Calculated properties

| Compound | Space group | Method | Result |
|---|---|---|---|
| triclinic AgRh2F12 | P-1 | r2SCAN+rVV10 | average on-site IFC (Ag) 165 N/m; average on-site IFC (Rh) 840 N/m; average on-site IFC (F) 153 N/m |
| tetragonal CsF2 | I4/mmm | DFT (r2SCAN) | average on-site IFC (Cs) 36 N/m; average on-site IFC (F) 46 N/m |
| hexagonal Mn3Sn | - | DFT (r2SCAN) | average on-site IFC (Mn) 91 N/m; average on-site IFC (Sn) 124 N/m |
| Ba2Sb | I4/mmm | r2SCAN+rVV10 | average on-site IFC (Ba) 37 N/m; average on-site IFC (Sb) 49 N/m |
| beta-manganese tetraborate | - | r2SCAN+U | average on-site IFC (Mn) 167 N/m; average on-site IFC (B) 500 N/m; average on-site IFC (O) 420 N/m |
| tetragonal ScFe4P2 | P4_2/mnm | DFT (r2SCAN) | average on-site IFC (Sc) 99 N/m; average on-site IFC (Fe) 156 N/m; average on-site IFC (P) 196 N/m |
| Nd3AgSiS7 | P63 | DFT (r2SCAN) | average on-site IFC (Ag) 108 N/m; average on-site IFC (Nd) 111 N/m; average on-site IFC (Si) 304 N/m; average on-site IFC (S) 130 N/m |
| hexagonal HfPdGa | P-62c | DFT (r2SCAN) | average on-site IFC (Hf) 134 N/m; average on-site IFC (Pd) 141 N/m; average on-site IFC (Ga) 118 N/m |
| rhombohedral Ti2CN | R-3m | DFT (r2SCAN) | average on-site IFC (Ti) 239 N/m; average on-site IFC (C) 272 N/m; average on-site IFC (N) 222 N/m |
| briartite (Cu2FeGeS4) | - | DFT (r2SCAN) | average on-site IFC (Cu) 71 N/m; average on-site IFC (Fe) 126 N/m; average on-site IFC (Ge) 221 N/m; average on-site IFC (S) 156 N/m |
| tetragonal Mg14MnVO16 | P4/mmm | r2SCAN+U | average on-site IFC (Mg) 184 N/m; average on-site IFC (Mn) 194 N/m; average on-site IFC (V) 293 N/m; average on-site IFC (O) 193 N/m |
| Ag2CdGeS4 | Pmn21 | DFT (r2SCAN) | average on-site IFC (Ag) 46 N/m; average on-site IFC (Cd) 85 N/m; average on-site IFC (Ge) 244 N/m; average on-site IFC (S) 136 N/m |
| tetragonal Y2MoO6 | I4_1/acd | DFT (r2SCAN) | average on-site IFC (Y) 221 N/m; average on-site IFC (Mo) 844 N/m; average on-site IFC (O) 225 N/m |
| trigonal Ni2In3 | P-3m1 | DFT (r2SCAN) | average on-site IFC (Ni) 93 N/m; average on-site IFC (In) 118 N/m |
| monoclinic Tl2C2O4 (thallium oxalate) | P2_1/c | r2SCAN+rVV10 | average on-site IFC (Tl) 44 N/m; average on-site IFC (C) 830 N/m; average on-site IFC (O) 387 N/m |
| orthorhombic FeSbO4 (iron(III) antimonate) | Cmmm | r2SCAN+U | average on-site IFC (Fe) 236 N/m; average on-site IFC (Sb) 554 N/m; average on-site IFC (O) 235 N/m |
| orthorhombic CaMg2WN4 | Pmn2_1 | DFT (r2SCAN) | average on-site IFC (Ca) 142 N/m; average on-site IFC (Mg) 158 N/m; average on-site IFC (W) 815 N/m; average on-site IFC (N) 276 N/m |
| monoclinic CaBiCuS3 | P2_1/m | DFT (r2SCAN) | average on-site IFC (Ca) 55 N/m; average on-site IFC (Bi) 97 N/m; average on-site IFC (Cu) 47 N/m; average on-site IFC (S) 84 N/m |
| triclinic In2(N2H6)F8·2H2O | P-1 | r2SCAN+rVV10 | average on-site IFC (N) 989 N/m; average on-site IFC (H) 238 N/m; average on-site IFC (In) 323 N/m; average on-site IFC (O) 552 N/m; average on-site IFC (F) 107 N/m |
| Cu(BF4)F | C2/c | DFT (r2SCAN) | average on-site IFC (Cu) 233 N/m; average on-site IFC (B) 578 N/m; average on-site IFC (F) 210 N/m |
| tetragonal NaEuCu2F8 | I422 | DFT (r2SCAN) | average on-site IFC (Na) 46 N/m; average on-site IFC (Eu) 253 N/m; average on-site IFC (Cu) 261 N/m; average on-site IFC (F) 111 N/m |
| monoclinic KMnF4 (potassium tetrafluoromanganate(III)) | P2_1/c | r2SCAN+U | average on-site IFC (K) 40 N/m; average on-site IFC (Mn) 418 N/m; average on-site IFC (F) 119 N/m |
| monoclinic Ba2Hf3O8 | C2/m | DFT (r2SCAN) | average on-site IFC (Ba) 113 N/m; average on-site IFC (Hf) 373 N/m; average on-site IFC (O) 186 N/m |
| sphene (calcium titanium silicate) | C2/c | DFT (r2SCAN) | average on-site IFC (Ca) 122 N/m; average on-site IFC (Ti) 352 N/m; average on-site IFC (Si) 697 N/m; average on-site IFC (O) 273 N/m |
| monoclinic Ba2GaSnP | P2_1/m | r2SCAN+rVV10 | average on-site IFC (Ba) 59 N/m; average on-site IFC (Ga) 107 N/m; average on-site IFC (Sn) 73 N/m; average on-site IFC (P) 105 N/m |
| triclinic SrAs2S4 | P1 | r2SCAN+rVV10 | average on-site IFC (Sr) 71 N/m; average on-site IFC (As) 173 N/m; average on-site IFC (S) 112 N/m |
| low-cristobalite aluminium phosphate | C222_1 | DFT (r2SCAN) | average on-site IFC (Al) 475 N/m; average on-site IFC (P) 1099 N/m; average on-site IFC (O) 414 N/m |
| tetragonal ErSF | P4/nmm | DFT (r2SCAN) | average on-site IFC (Er) 160 N/m; average on-site IFC (S) 143 N/m; average on-site IFC (F) 96 N/m |
| Ti3B2 | P4/mbm | DFT (r2SCAN) | average on-site IFC (Ti) 178 N/m; average on-site IFC (B) 166 N/m |
| monoclinic BaPd(PO4)2 | C2/m | DFT (r2SCAN) | average on-site IFC (Ba) 81 N/m; average on-site IFC (Pd) 625 N/m; average on-site IFC (P) 929 N/m; average on-site IFC (O) 338 N/m |
| β-calcium tetraborate | - | DFT (r2SCAN) | average on-site IFC (Ca) 78 N/m; average on-site IFC (B) 525 N/m; average on-site IFC (O) 428 N/m |
| double perovskite Ba2DySbO6 | - | DFT (r2SCAN) | average on-site IFC (Ba) 89 N/m; average on-site IFC (Dy) 276 N/m; average on-site IFC (Sb) 588 N/m; average on-site IFC (O) 179 N/m |